Computed values

Within r²SCAN, LiEu2IrO6 (P21/c) is found to have an Ir quadrupolar coupling magnitude of 69.4 MHz and a position of the highest-frequency peak in the iridium NQR spectrum of 36.7 MHz.
LiNbO3-type LiOsO3 (R3c) was studied in r²SCAN, where its Os quadrupolar coupling magnitude equals 33.0 MHz and its position of the highest-frequency peak in the osmium NQR spectrum equals 16.5 MHz.
Y3Mg3Pd2Au (P-62m, #189) was studied in r²SCAN, where its Au quadrupolar coupling magnitude equals 90.0 MHz and its position of the highest-frequency peak in the gold NQR spectrum equals 45.0 MHz.
Within r²SCAN, Y4CoIr (C2/c, #15) is found to have an Ir quadrupolar coupling magnitude of 282 MHz and a position of the highest-frequency peak in the iridium NQR spectrum of 144 MHz.
Within r²SCAN, LaAuAsO (P4/nmm) is found to have an Au quadrupolar coupling magnitude of 29.7 MHz and a position of the highest-frequency peak in the gold NQR spectrum of 14.9 MHz.
Within r²SCAN, CaOsF6 (R-3) is found to have an Os quadrupolar coupling magnitude of 920 MHz and a position of the highest-frequency peak in the osmium NQR spectrum of 466 MHz.
SrAuScTe3 (Pnma, #62) was studied in r2SCAN+rVV10, where its Au quadrupolar coupling magnitude equals 78.4 MHz and its position of the highest-frequency peak in the gold NQR spectrum equals 39.2 MHz.
CaIrBO5 (P-1, #2) was studied in r²SCAN, where its B quadrupolar coupling magnitude equals 0.439 MHz and its position of the highest-frequency peak in the boron NQR spectrum equals 0.250 MHz.
Ca2RuOsO6 (P2_1/m, #11) was studied in r²SCAN, where its Os quadrupolar coupling magnitude equals 177 MHz and its position of the highest-frequency peak in the osmium NQR spectrum equals 94.5 MHz.
VCo2Pt8 (C2/m) was studied in r²SCAN, where its Co quadrupolar coupling magnitude equals 18.7 MHz and its position of the highest-frequency peak in the cobalt NQR spectrum equals 3.87 MHz.
Within r2SCAN+U, Hg2Ni2OF6 (Fd-3m, #227) is found to have a Ni quadrupolar coupling magnitude of 0.629 MHz and a position of the highest-frequency peak in the nickel NQR spectrum of 0.319 MHz.
Y4NiBi (P2_1/m, #11) was studied in r²SCAN, where its Bi quadrupolar coupling magnitude equals 221 MHz and its position of the highest-frequency peak in the bismuth NQR spectrum equals 36.6 MHz.
Within r²SCAN, Co2AuGe4 (R-3m, #166) is found to have an Au quadrupolar coupling magnitude of 432 MHz and a position of the highest-frequency peak in the gold NQR spectrum of 216 MHz.
PrIr3B2 (P6/mmm) was studied in r²SCAN, where its B quadrupolar coupling magnitude equals 0.131 MHz and its position of the highest-frequency peak in the boron NQR spectrum equals 0.066 MHz.
MgIrTaO6 (P4_2nm, #102) was studied in r²SCAN, where its Ir quadrupolar coupling magnitude equals 519 MHz, its position of the highest-frequency peak in the iridium NQR spectrum equals 262 MHz and its EFG asymmetry (Ta) equals 0.40.
Within r²SCAN, CaLa3Ir2 (Ibam, #72) is found to have an Ir quadrupolar coupling magnitude of 169 MHz and a position of the highest-frequency peak in the iridium NQR spectrum of 87.7 MHz.
Rb2Hg2PdBr2Cl6 (C2/m, #12) was studied in r2SCAN+rVV10, where its Hg quadrupolar coupling magnitude equals 455 MHz and its position of the highest-frequency peak in the mercury NQR spectrum equals 230 MHz.
Within r2SCAN+rVV10, Ba2IrZnN (P4/mmm, #123) is found to have an Ir quadrupolar coupling magnitude of 1096 MHz and a position of the highest-frequency peak in the iridium NQR spectrum of 548 MHz.
Within r²SCAN, Y10Mg3Ru (P6_3/mmc, #194) is found to have a Ru quadrupolar coupling magnitude of 113 MHz and a position of the highest-frequency peak in the ruthenium NQR spectrum of 33.9 MHz.
Within r²SCAN, MnIr3 (Pm-3m, #221) is found to have an Ir quadrupolar coupling magnitude of 119 MHz and a position of the highest-frequency peak in the iridium NQR spectrum of 59.3 MHz.
Within r²SCAN, Ni2IrPd (Pmmm) is found to have an Ir quadrupolar coupling magnitude of 144 MHz, a position of the highest-frequency peak in the iridium NQR spectrum of 72.0 MHz and an EFG asymmetry (Pd) of 0.37.
NbRuPtZn (I-4m2, #119) was studied in r²SCAN, where its Zn quadrupolar coupling magnitude equals 0.191 MHz and its position of the highest-frequency peak in the zinc NQR spectrum equals 0.057 MHz.
BaAu2P4 (Fddd, #70) was studied in r²SCAN, where its Au quadrupolar coupling magnitude equals 979 MHz and its position of the highest-frequency peak in the gold NQR spectrum equals 489 MHz.
Within r²SCAN, CaIr2O6 (Pnma, #62) is found to have an Ir quadrupolar coupling magnitude of 258 MHz and a position of the highest-frequency peak in the iridium NQR spectrum of 132 MHz.